Simulation summary

hexagonal TiBiSe2 in P-6m2 / SevenNet-l3i5 (machine-learned potential) / G_H 20.26 GPa / Young's modulus (Voigt–Reuss–Hill average) 54.58 GPa / c11 92.46 GPa / c12 50.78 GPa / c13 7.02 GPa / c33 237.9 GPa
tetragonal Ti5CuNi2 in I4/mmm / DFT (PBEsol) / G_H 27.34 GPa / Young's modulus (Voigt–Reuss–Hill average) 77.26 GPa / maximum zone-centre phonon frequency ω_max of the modelled cell 271.2 cm⁻¹ / ν (Hill average) 0.413 / polycrystalline longitudinal sound velocity 5.426 km s⁻¹ / transverse sound velocity v_t of the polycrystalline aggregate 2.090 km s⁻¹
cubic Cs2MnI6 in Fm-3m / PET-OMat-S (machine-learned potential) / G_H 2.93 GPa / Young's modulus (Voigt–Reuss–Hill average) 7.56 GPa / c11 8.86 GPa / c12 4.62 GPa / c44 3.64 GPa / ν (Hill average) 0.291
monoclinic TlCl3 (thallium trichloride) in C2/m / PET-OMat-S+D3(BJ) (machine-learned potential) / G_H 6.01 GPa / Young's modulus (Voigt–Reuss–Hill average) 15.64 GPa / ν (Hill average) 0.301
TlAuI6 in C2/m / MACE-MPA-0 (machine-learned potential) / G_H 3.21 GPa / Young's modulus (Voigt–Reuss–Hill average) 8.42 GPa / ν (Hill average) 0.310 / polycrystalline longitudinal sound velocity 1.502 km s⁻¹ / transverse sound velocity v_t of the polycrystalline aggregate 0.789 km s⁻¹ / Debye temperature from elastic constants 72.92 K
orthorhombic RbAg2Cl3 in Immm / MACE-MPA-0+D3(BJ) (machine-learned potential) / G_H 7.84 GPa / Young's modulus (Voigt–Reuss–Hill average) 21.27 GPa / ν (Hill average) 0.356 / polycrystalline longitudinal sound velocity 2.866 km s⁻¹ / transverse sound velocity v_t of the polycrystalline aggregate 1.354 km s⁻¹ / Debye temperature from elastic constants 152.4 K
orthorhombic B3AlNAs2P in Amm2 / MACE-MPA-0 (machine-learned potential) / G_H 60.68 GPa / Young's modulus (Voigt–Reuss–Hill average) 158.0 GPa / maximum zone-centre phonon frequency ω_max of the modelled cell 571.0 cm⁻¹ / E_mix (ref. B3AlNP3 and B3AlNAs3, both Amm2) 10.84 meV atom⁻¹ / ν (Hill average) 0.302 / polycrystalline longitudinal sound velocity 7.214 km s⁻¹
monoclinic ZnCd5Se3Te3 in Pm / PET-MAD-S 1.6 (machine-learned potential) / G_H 15.47 GPa / Young's modulus (Voigt–Reuss–Hill average) 41.41 GPa / ν (Hill average) 0.339 / polycrystalline longitudinal sound velocity 3.366 km s⁻¹ / transverse sound velocity v_t of the polycrystalline aggregate 1.663 km s⁻¹ / Debye temperature from elastic constants 177.2 K
trigonal Co2Ag3Cu in P3m1 / EAM (force field) / G_H 41.22 GPa / Young's modulus (Voigt–Reuss–Hill average) 111.9 GPa / c11 195.9 GPa / c12 115.6 GPa / c13 87.53 GPa / c33 200.6 GPa
tetragonal BaCoNiP2 in I-4m2 / MACE-MPA-0 (machine-learned potential) / G_H 42.19 GPa / Young's modulus (Voigt–Reuss–Hill average) 108.6 GPa / c11 162.3 GPa / c12 35.29 GPa / c13 64.13 GPa / c33 113.9 GPa
rhombohedral SnGe4Se4Te in R3m / PET-MAD-S 1.6 (machine-learned potential) / G_H 20.51 GPa / Young's modulus (Voigt–Reuss–Hill average) 49.70 GPa / c11 76.60 GPa / c12 19.57 GPa / c13 21.41 GPa / c33 24.18 GPa
monoclinic Sr6Te2SeI6 in C2/m / MACE-MPA-0+D3(BJ) (machine-learned potential) / G_H 9.42 GPa / Young's modulus (Voigt–Reuss–Hill average) 24.64 GPa / maximum zone-centre phonon frequency ω_max of the modelled cell 154.3 cm⁻¹ / E_mix (ref. Sr2TeI2 and Sr2SeI2, both R-3m) 4.003 meV atom⁻¹ / ν (Hill average) 0.309